{"compound": "Pb2MgSnS4", "space_group": "R-3m", "method": "PBEsol", "calculated VBM–CBM gap [eV]": 0.00}
{"compound": "Ti2CdI4", "space_group": "C2/m", "system": "+1.6% biaxial strain in the (001) plane, other dimensions held", "method": "r2SCAN", "mean distance to the closest neighbouring atom [Å]": 2.942, "shortest bond length from Cd to its first coordination sphere [Å]": 3.794, "largest Cd–ligand distance in the first coordination shell [Å]": 4.164}
{"compound": "LiNbIrAl", "space_group": "F-43m", "method": "PET-OMAD-S (machine-learned potential)", "minimum optical phonon frequency ω_min at the Γ point (imaginary modes negative) [cm-1]": 181.4}
{"compound": "RaNiCl6", "space_group": "R-3m", "method": "r2SCAN", "Hill-averaged shear modulus GH [GPa]": 11.18, "Young's modulus E in the Hill approximation [GPa]": 29.47, "c11 [GPa]": 36.57, "c12 [GPa]": 18.18, "c13 [GPa]": 17.32}
{"compound": "Cu2ZnGeTe4", "space_group": "Ama2", "system": "+1.5% uniaxial strain along [010]", "method": "r2SCAN", "energy relative to the unstrained structure [meV atom⁻¹]": 1.280, "uniaxial stress (tension positive) [GPa]": 1.028}
{"compound": "rhombohedral BiFeO3", "system": "+5.4% shear strain between [0001] and [11-20]", "method": "PBEsol", "max. atomic spin moment ms [Bohr magnetons]": 3.508, "energy relative to the unstrained structure [meV atom⁻¹]": 4.000, "τ_shear [GPa]": 1.957, "experimental value": "unstrained BiFeO3 (perovskite, R3c): ordered moment 3.7 μB (for Fe, neutron diffraction)"}
{"compound": "Cd4SSe2Te", "space_group": "Amm2", "method": "PBEsol", "remark": "doubtful: the gap is so narrow that the bands may be crossed or inverted", "calculated smallest valence-to-conduction band gap at the same k-point [eV]": 0.093}
{"compound": "TaCo6Cu", "space_group": "P4/mmm", "system": "+1% uniaxial strain along [001]", "method": "PBEsol", "net magnetization [Bohr magnetons per atom]": 0.91}
{"compound": "LuSiO", "space_group": "R-3m", "method": "PBEsol", "remark": "doubtful", "effective mass of electrons [m0]": 0.74}
{"compound": "W4S2Se5Te", "space_group": "P3m1", "method": "GFN1-xTB (tight binding)", "remark": "doubtful", "effective mass of electrons [m0]": 0.56}
{"compound": "FeCoPtNi", "space_group": "Pmmm", "system": "+1% biaxial strain in the (001) plane", "method": "EAM (force field)", "atomic volume [A^3/atom]": 11.8}
{"compound": "Cu2Te3", "space_group": "R-3m", "method": "HSE06+D3(BJ)", "near-Fermi-level density of states (DOS, window half-width ≈ 0.2 eV) [states/eV per atom]": 0.481}